Computed values

Within hybrid DFT (HSE06), an O vacancy with extra N near the As-terminated In0.5Ga0.5As(001)/Al2O3 interface (1.0 Å into the amorphous Al2O3 from interface 1, the upper As-terminated (001) face of In0.5Ga0.5As against Al2O3) (remark: one site in one model; shallow levels aren't counted) is found to have a charge state with the lowest formation energy at every Fermi level in the In0.5Ga0.5As gap of -1 e.